Simulation summary

## amorphous SiO2 with 4.1 OH per nm², reaction O-H* + (O)2Si(SiCl3)Cl* → (O)3Si(SiCl3)* + HCl (later ligand exchange; following O-H* + Si2Cl6 → O-Si(SiCl3)Cl2* + HCl and then O-H* + O-Si(SiCl3)Cl2* → (O)2Si(SiCl3)Cl* + HCl; the grafted Si is bonded to two O of the surface; SiCl3 = trichlorosilyl), 1.45 nm² cell
RPBE//r2SCAN+rVV10 results
remark: r2SCAN+rVV10 missed its lab check on barriers; may be largely strain; one patch of a glass that a learned potential made
activation barrier: 2.72 eV
backward barrier from the adsorbed products: 0.93 eV

## amorphous InGaZnO4 of low density (5.24 g/cm³), O atom (bonded to 1 In and 3 Zn; 3.82 Å from the defect) at interstitial H (charge -1; as H on metal; nearest metals Ga at 1.6 Å, Zn at 2.4 Å, Zn at 2.4 Å, Zn at 2.8 Å and In at 3.0 Å)
r²SCAN results
remark: not checked against measurements; a learned potential made the glass; usually not the lowest form at this charge; without the cell's charged background, about 0.2 eV higher per unit of positive charge; with the core hole its sign may differ
initial-state O 1s core-level binding energy shift relative to the O average in the defect-free film: -0.19 eV
O 1s BE shift (initial state only, same atom, defective minus pristine): -0.11 eV

## a 2-atom Mo cluster on hydroxylated monoclinic HfO2(-111), with 2.3 terminal OH and 2.3 bridging OH per nm², lowest heaped or upright form
r2SCAN+rVV10 results
d<sub>min</sub>(Mo-Mo) in the cluster: 2.00 Å
min. distance to a surface oxygen atom: 2.27 Å
Q<sub>Bader</sub> of the cluster: 0.17 e
cluster-projected net spin moment, Hirshfeld scheme: 0.4 Bohr magnetons
metal–support adhesion energy of the whole cluster, with the free cluster held in its adsorbed shape (positive if bound): 1.30 eV